formula & space group & system & theory & result \\
\hline
Fe7InN2 & No. 225 & +1.5% biaxial strain in the (001) plane, other dimensions held & r2SCAN & density of states within about 0.2 eV of the Fermi level 0.662 states/eV per atom; spin polarisation near the Fermi level -78.64 %; largest spin moment on one atom 3.141 μB \\
HgZnS2 & No. 186 & - & PET-OMat-S (machine-learned potential) & volume 23 Å³/atom \\
NiPd5C2 & No. 5 & - & PBEsol & density of states within about 0.2 eV of the Fermi level 0.466 states/eV per atom \\
AgAlSiTe4 & No. 82 & +1.6% uniaxial strain along [001] & PET-OMAD-S (machine-learned potential) & volume 30 Å³/atom \\